DFT results

crystal & symmetry & case & theory & result \\
\hline
PtPd2NiSi2 (platinum palladium nickel silicide) & P-4m2 & Al replacing Pt, 1/4 substitution & PBEsol & lattice constant a 3.908 Å; lattice constant c 5.714 Å; average bond length at the dopant site (10 nearest neighbors) 2.652 Å; change in average atomic volume 0.707 % \\
Mg2Br3I & P3m1 & S substituting for I, 25% S & PBE+D3(BJ) & lattice constant a 3.822 Å; lattice constant c 12.94 Å; average bond length at the dopant site (3 nearest neighbors) 2.487 Å; change in average atomic volume -2.864 % \\
ZrTiSi4 (zirconium titanium silicide) & C2/m & - & PBEsol & lattice constant a 15.74 Å; unit-cell parameter b 3.607 Å; lattice constant c 7.217 Å; crystal density 4.587 g/cm^3; nearest-neighbor distance averaged over all atoms 2.515 Å; β (conventional cell) 117.3 ° \\
Pd3YN2I2 & Cc & Te replacing I (3-fold site), 1/8 substitution & PBE & lattice constant a 10.96 Å; unit-cell parameter b 11.60 Å; lattice constant c 5.957 Å; average bond length at the dopant site (2 nearest neighbors) 2.652 Å; change in average atomic volume -0.341 % \\